Calculated properties

[transition-state theory on optB88-vdW//r²SCAN+rVV10] W(110) (clean surface), AlCl3 adsorbed, in-plane cell area 1.13 nm² (remark: not checked against measurements): Arrhenius activation energy of molecular desorption at 250 °C = 2.29 eV, lg(k_des/s⁻¹), molecular desorption, T = 150 °C = -10.8, lg(k_des/s⁻¹), molecular desorption, T = 250 °C = -5.6, lg(k_des/s⁻¹), molecular desorption, T = 350 °C = -2.1, lg(k_des/s⁻¹), molecular desorption, T = 450 °C = 0.5
[transition-state theory on HSE06-D3(BJ)//r²SCAN+rVV10] amorphous SiO2 with 4.1 OH per nm², tetrakis(dimethylamido)hafnium adsorbed on a full inhibitor layer of pivalic acid (bound by tBuCOOH + OH* → C5H9O2* + H2O; 2.8 per nm²), less one molecule per cell,, 1.45 nm² cell (remark: not checked against measurements; one patch of a glass that a learned potential made; the slab has a lower form; with estimated vibrations): Arrhenius activation energy of molecular desorption at 250 °C = 0.89 eV, lg(k_des/s⁻¹), molecular desorption, T = 150 °C = 8.4, lg(k_des/s⁻¹), molecular desorption, T = 250 °C = 10.5, lg(k_des/s⁻¹), molecular desorption, T = 350 °C = 11.9
[transition-state theory on r²SCAN+rVV10] bare TiN(100), WF6 adsorbed on a full inhibitor layer of acetic acid (bound by AcOH → C2H3O2* + ½ H2; 5.6 per nm²), 1.78 nm² cell (remark: not checked against measurements; its electronic state is in doubt; the adsorbed precursor is ionized, so this holds only at about one per cell; with estimated vibrations): Arrhenius activation energy of molecular desorption at 400 °C = 0.91 eV, log10(ν_des / s⁻¹) for desorption of the intact molecule at 400 °C = 15.5, lg(k_des/s⁻¹), molecular desorption, T = 250 °C = 6.7, lg(k_des/s⁻¹), molecular desorption, T = 400 °C = 8.7, lg(k_des/s⁻¹), molecular desorption, T = 550 °C = 9.9
[transition-state theory on rev-vdW-DF2//r²SCAN+rVV10] Ru(0001) (clean surface), bis(ethylcyclopentadienyl)ruthenium adsorbed on a full inhibitor layer of butanal (bound by butanal → C4H7O* + ½ H2; 3.8 per nm²), in-plane cell area 1.57 nm² (remark: not checked against measurements; with estimated vibrations): Arrhenius activation energy of molecular desorption at 250 °C = 0.59 eV, lg(k_des/s⁻¹), molecular desorption, T = 150 °C = 11.2, lg(k_des/s⁻¹), molecular desorption, T = 250 °C = 12.6
[transition-state theory on ωB97M-V//r²SCAN+rVV10] a-Si₃N₄ with 4.3 NH₂/nm² and 4.3 NH/nm², H2O adsorbed on a full inhibitor layer of CF3COOH (bound by CF3COOH + NH2* → C2O2F3* + NH3; 3.4 per nm²), in-plane cell area 1.16 nm² (remark: r2SCAN+rVV10 missed its lab check on layers' densities and losses; one patch of a glass that a learned potential made; the slab has a lower form): Arrhenius activation energy of molecular desorption at 250 °C = 0.48 eV, lg(k_des/s⁻¹), molecular desorption, T = 150 °C = 9.5, lg(k_des/s⁻¹), molecular desorption, T = 250 °C = 10.6, lg(k_des/s⁻¹), molecular desorption, T = 350 °C = 11.3, lg(k_des/s⁻¹), molecular desorption, T = 450 °C = 11.8
[transition-state theory on optB88-vdW//r²SCAN+rVV10] Mo(110) (clean surface), bis(ethylbenzene)molybdenum adsorbed on a full inhibitor layer of butanal (bound by butanal → C4H7O* + ½ H2; 5.9 per nm²), less one molecule per cell,, in-plane cell area 1.54 nm² (remark: not checked against measurements; with estimated vibrations): Arrhenius activation energy of molecular desorption at 250 °C = 0.76 eV, lg(k_des/s⁻¹), molecular desorption, T = 150 °C = 9.3, lg(k_des/s⁻¹), molecular desorption, T = 250 °C = 11.1, lg(k_des/s⁻¹), molecular desorption, T = 350 °C = 12.3
[transition-state theory on r²SCAN+rVV10] amorphous HfO₂ with 6.7 OH per 100 Å² of surface, tetrakis(dimethylamido)hafnium adsorbed on a full inhibitor layer of 1,3-dimethylimidazol-2-ylidene (bound by IMe + H* → C5H9N2*; 0.8 per nm²), in-plane cell area 1.19 nm² (remark: not checked against measurements; crowded by its periodic images; one patch of a glass that a learned potential made; with estimated vibrations): Arrhenius activation energy of molecular desorption at 250 °C = 1.96 eV, log10(ν_des / s⁻¹) for desorption of the intact molecule at 250 °C = 24.7, lg(k_des/s⁻¹), molecular desorption, T = 150 °C = 1.3, lg(k_des/s⁻¹), molecular desorption, T = 250 °C = 5.8, lg(k_des/s⁻¹), molecular desorption, T = 350 °C = 8.8
[transition-state theory on HSE06-D3(BJ)//r²SCAN+rVV10] amorphous Al₂O₃ with 7.2 OH per 100 Å² of surface, MoO2Cl2 adsorbed on a full inhibitor layer of acetic acid (bound by AcOH + OH* → C2H3O2* + H2O; 5.4 per nm²), less one molecule per cell,, in-plane cell area 1.11 nm² (remark: not checked against measurements; one patch of a glass that a learned potential made; the reference layer relaxed to a lower form; the slab has a lower form; with estimated vibrations): Arrhenius activation energy of molecular desorption at 400 °C = 1.22 eV, lg(k_des/s⁻¹), molecular desorption, T = 250 °C = 6.0, lg(k_des/s⁻¹), molecular desorption, T = 400 °C = 8.7, lg(k_des/s⁻¹), molecular desorption, T = 550 °C = 10.3